Calculated properties

rhombohedral Co3Ti3SbTe3 (R3m, no. 160)
functional: HSE
calculated electronic band gap: 0.60 eV

tetragonal RbSiF5 (I4/mmm, no. 139)
functional: HSE
calculated electronic band gap: 9.12 eV

CsAu2As (Imma), start: HSE06
functional: GW (G0W0 from HSE06)
calculated electronic band gap: 2.25 eV

monoclinic Sr2CuReO6 (P21/c, no. 14)
functional: r²SCAN
calculated electronic band gap: 0.33 eV

hexagonal RhBeAl (P-62m, no. 189)
functional: r²SCAN
calculated electronic band gap: 0.00 eV

monoclinic NaBiO2 (C2/c, no. 15)
functional: HSE
calculated electronic band gap: 2.19 eV

tetragonal Rb3Ca2Br7 (I4/mmm, no. 139)
functional: r2SCAN+rVV10
calculated electronic band gap: 4.76 eV

tetragonal Ba2SrBN3 (P4/mmm, no. 123)
functional: HSE
calculated electronic band gap: 1.77 eV

tetragonal LiLa5S8 (I-4, no. 82)
functional: HSE
calculated electronic band gap: 2.77 eV

monoclinic LuBiO3 (P21/m, no. 11)
functional: HSE06 with spin-orbit coupling
calculated electronic band gap: 3.32 eV

cotunnite-type barium chloride
functional: r2SCAN0
calculated electronic band gap: 7.38 eV

orthorhombic PbTiGeO5 (Fmmm, no. 69)
functional: HSE
calculated electronic band gap: 4.15 eV